Calculated properties

When the (100) surface of LaFeSi3 [I4mm] (8.3 Å film) is calculated with DFT-LDA, the calculated energy band gap is 0.00 eV.
We ran DFT (r2SCAN) on ordered LaSi0.5Ge0.5 [#11] and found that its DOS within ~0.4 eV of E_F is 0.751 states/eV per atom and its LaGe–LaSi mixing energy (Cmcm endmembers as reference) is 7.723 meV/atom.
When Cs2RbAsF6 [Fm-3m] is calculated with DFT (PBEsol), the cell volume per atom is 20.7 A^3/atom.
When FeMo2NiTi12 [#65] is calculated with EAM (force field), the cell volume per atom is 16.6 A^3/atom.
We ran hybrid DFT (HSE06) on CoNb4Rh3 [#42] and found that its DOS within ~0.4 eV of E_F is 0.725 states/eV per atom.
When CrF6La [#225] is calculated with DFT (r2SCAN), the cell volume per atom is 19.0 A^3/atom.
We ran hybrid DFT (HSE06) on the IrPd2Te6(10-10) surface [#162] (film thickness 18.5 Å) and found that its workfunction is 4.83 eV.
When a sheet of Sb2Sc2Se3Te3 [#8] (1-layer-thick film) is calculated with PET-OMAD-S+D3(BJ) (machine-learned potential), the E_f is -0.60 eV/atom.